Calculated properties

When CuMg₂AlSe₄ (space group Pmn2₁) is calculated with DFT-r2SCAN, the D_calc is 3.95 g/cm3, the energy relative to competing phases is 17 meV/atom and the cohesive energy Ec is 3.72 eV/atom.
When Bi12Sc11InO48 (space group C2) is calculated with HSEsol, the formation energy per atom is -1.99 eV/atom.
We ran learned potential, on a structure that it relaxed and DFT didn't on a MnFe₄Si₃(1 0 0) slab (space group Amm2) (slab: large) and found that its COOH adsorption energy E_ads by machine-learned force field (MLFF-optimised geometry, not re-optimised with DFT) is -1.18 eV, its HCOO adsorption energy E_ads by machine-learned force field (MLFF-optimised geometry, not re-optimised with DFT) is -2.06 eV and its MLIP adsorption energy difference (COOH minus HCOO) on an MLIP-relaxed structure without DFT relaxation is 0.872 eV.
We ran the study of a defect in HSE06 (with r2SCAN+rVV10's lattice and size correction) on a substitutional antimony impurity at the carbon site in C₆O₃N₆ (space group P6₃/m) and found that its EC − ED (HSE06) is 1.58 eV, its defect acceptor ionization energy EA − EV calculated with HSE06 is 3.10 eV and its deepest defect energy level above the VBM or below the CBM, whichever is closer (DFT-HSE06) is 1.58 eV.
When Co₈MnRh₁₅S₃₂ (space group R3̄m) is calculated with DFT-r2SCAN, the rigidity modulus is 47 GPa and the Young's modulus is 123 GPa.
We ran DFT-r2SCAN on Th2C2Se (space group C2/c) and found that its V/N is 20.1 Å³ per atom.
We ran DFT-HSE06 on Mg₄TeSe₂S (space group P4̄m2) and found that its calculated min. direct gap is 3.02 eV, its D_calc is 3.19 g/cm3 and its energy relative to competing phases is 31 meV/atom.
When Ba₃Lu₄O₉ (space group R32) is calculated with DFT-r2SCAN, the formation energy per atom is -3.48 eV/atom.
We ran HSE06+D3 on Te₂O₃F₂ (space group P1̄) and found that its V/N is 14.3 Å³ per atom.
When WNi₃ (space group Pmmn) is calculated with r2SCAN+rVV10, the rigidity modulus is 110 GPa and the Young's modulus is 291 GPa.
We ran r2SCAN+rVV10 on Sc₂S (space group P4/nmm) and found that its D_calc is 3.31 g/cm3, its energy relative to competing phases is 22 meV/atom, its cohesive energy Ec is 5.26 eV/atom and its density of states at the Fermi energy is 0.41 per eV per atom.
When NiVF₆ (space group R3̄) is calculated with DFT-HSE06, the calculated Eg is 3.32 eV.
We ran DFT-r2SCAN on a Fe₇Co₄Ga(1 2 2) slab (space group P1̄) and found that its electron work function is 4.83 eV.
We ran DFT-r2SCAN on PdAs2 (space group Pa-3) and found that its formation energy per atom is -0.34 eV/atom.
When Ca₃GaN₃ (space group P6₃/m) is calculated with DFT-HSE06, the formation energy per atom is -0.77 eV/atom.
When a BaAl₄Se₇(1 0 0) slab (space group Pmn2₁) is calculated with DFT-r2SCAN, the E_surf is 0.48 J/m2.
We ran r2SCAN+rVV10 on the (010) surface of K3InAs2 (space group Ibam) and found that its ionisation energy is 2.46 eV.
We ran an optimally tuned hybrid with spin-orbit coupling on Ba₂Ta₂O₇ (space group Cmcm) and found that its calculated Eg is 5.01 eV.
When LiAg3O2 (space group Ibam) is calculated with DFT-r2SCAN, the D_calc is 7.18 g/cm3, the energy relative to competing phases is -26 meV/atom and the cohesive energy Ec is 3.31 eV/atom. In the lab, it shows a density of 7.04 g/cm³.
When KSr₂₃Zr₄O₃₂ (space group Cmmm) is calculated with r2SCAN0, the V/N is 17.3 Å³ per atom.
When La₈Sc₇InO₂₄ (space group P1̄) is calculated with DFT-HSE06, the formation energy per atom is -3.54 eV/atom.
We ran DFT-r2SCAN on LiN₂ (space group P6₃/mmc) and found that its formation energy per atom is -0.28 eV/atom.
When HfPd₄In₃ (space group I4/mmm) is calculated with DFT-r2SCAN, the net magnetization is 0.00 μB per atom.
We ran r2SCAN+rVV10 on Nb₂S (space group C2/m) and found that its D_calc is 6.90 g/cm3, its energy relative to competing phases is 23 meV/atom, its cohesive energy Ec is 6.34 eV/atom and its density of states at the Fermi energy is 0.55 per eV per atom.